Ga6Ge2S3Si in P3m1
functional: hybrid DFT (HSE06)
theoretical band gap: 0.00 eV

Cu2HgSiSe4 in I-42m
functional: hybrid DFT (HSE06)
theoretical band gap: 0.93 eV